Computed values

LuTiB4 (P6/mmm) / r2SCAN meta-GGA / volume: 9.7 Å³ per atom
Sr₇W₄O₁₉ (#12) / r2SCAN+rVV10 / volume: 13.1 Å³ per atom
BiSb (R3m) / HSE06+D3 / volume: 31.0 Å³ per atom
Sr₅P₈ (#12) / r2SCAN+rVV10 / volume: 25.6 Å³ per atom
Ga4V2O9 (C2/m) / r2SCAN meta-GGA / volume: 10.7 Å³ per atom
Y₄NCl₅ (#12) / vdW-DF3-opt2 / volume: 21.9 Å³ per atom
RbPbIO₆ (#149) / HSE06 hybrid DFT / volume: 18.0 Å³ per atom
La₃BiO₆ (#73) / HSE06 hybrid DFT / volume: 17.9 Å³ per atom